First-principles data

According to r2SCAN, a Ga atom (bonded to 4 O; 4.00 Å from the defect) at an O vacancy holding one H (charge -1; as H on metal; the missing O was bonded to 2 In and 1 Ga; nearest metals Ga at 1.5 Å, In at 1.8 Å, In at 2.3 Å, Zn at 3.1 Å and Zn at 3.2 Å) in InGaZnO4 quenched into the amorphous state at 3 K ps⁻¹ (remark: such values missed their lab check; a learned potential made the glass; it may ionize in a larger cell; metals trap two of the electrons, and in HSE06 such forms are almost never as stable as charge +1) has a quadrupole coupling C_Q of ⁷¹Ga of 16.4 MHz and a field-gradient asymmetry η of 0.39.

At the HSE06 on r2SCAN geometries level, a Ga atom (bonded to 5 O at 1.82 to 2.21 Å) in amorphous phase of In-Ga-Zn-O with 1:3:2 cation stoichiometry (pristine structure from quench run 4) (remark: such values missed their lab check; a learned potential made the glass) shows a quadrupole coupling C_Q of ⁷¹Ga of 26.8 MHz.

According to r2SCAN, a Ga atom (bonded to 4 O; 3.69 Å from the defect) at interstitial H (charge -1; as H on metal; nearest metals Zn at 1.6 Å, Ga at 1.8 Å, Ga at 2.7 Å, Ga at 3.4 Å and Ga at 3.4 Å) in amorphous phase of In-Ga-Zn-O with 1:4:1 cation stoichiometry (remark: such values missed their lab check; a learned potential made the glass; usually not the lowest form at this charge) has a quadrupole coupling C_Q of ⁷¹Ga of -12.3 MHz and a field-gradient asymmetry η of 0.21.

At the HSE06 on r2SCAN geometries level, a Ga atom (neighbours O at 1.82, 1.84, 2.05 and 2.07 Å; H at 1.68 Å; nearest metal Ga at 2.97 Å; 1.68 Å from the defect) at an O vacancy holding one H (charge -1; as H on metal; the missing O was bonded to 3 Ga; nearest metals Ga at 1.8 Å, Ga at 1.9 Å, Ga at 2.2 Å, Ga at 3.3 Å and Ga at 3.9 Å) in amorphous In-Ga oxide (In:Ga = 1:5) (remark: such values missed their lab check; a learned potential made the glass; metals trap two of the electrons, and in HSE06 such forms are almost never as stable as charge +1) shows a quadrupole coupling C_Q of ⁷¹Ga of -17.7 MHz and a field-gradient asymmetry η of 0.56.

According to LAK on r2SCAN geometries, a Ga atom (bonded to 4 O; 3.42 Å from the defect) at interstitial H (charge +1; as a hydroxyl; nearest metals Ga at 2.2 Å, Ga at 2.3 Å, Ga at 2.6 Å, Ga at 2.8 Å and Ga at 3.4 Å) in amorphous Ga-Zn-O with Ga:Zn = 2:1 (remark: such values missed their lab check; a learned potential made the glass) has a quadrupole coupling C_Q of ⁷¹Ga of 15.4 MHz.

According to r2SCAN, a Ga atom (bonded to 4 O at 1.83 to 1.95 Å) in amorphous phase of In-Ga-Zn-O with 1:1:2 cation stoichiometry (pristine structure from quench run 3) (remark: such values missed their lab check; a learned potential made the glass) has a quadrupole coupling C_Q of ⁷¹Ga of -26.9 MHz and a field-gradient asymmetry η of 0.67.

According to r2SCAN, a Ga atom (bonded to 5 O at 1.85 to 1.99 Å) in amorphous phase of In-Ga-Zn-O with 3:1:1 cation stoichiometry (pristine structure from quench run 2) (remark: such values missed their lab check; a learned potential made the glass; the sign means little, as η is near 1) has a quadrupole coupling C_Q of ⁷¹Ga of 14.6 MHz and a field-gradient asymmetry η of 0.99.

At the HSE06 on r2SCAN geometries level, a Ga atom (bonded to 5 O; 2.39 Å from the defect) at an O vacancy holding one H (charge -1; as H on metal; the missing O was bonded to 3 Ga; nearest metals Ga at 1.8 Å, Ga at 1.9 Å, Ga at 2.4 Å, Ga at 3.3 Å and Ga at 3.6 Å) in Ga2O3 in the amorphous state (remark: such values missed their lab check; a learned potential made the glass; metals trap two of the electrons, and in HSE06 such forms are almost never as stable as charge +1; the sign means little, as η is near 1) shows a quadrupole coupling C_Q of ⁷¹Ga of 7.0 MHz.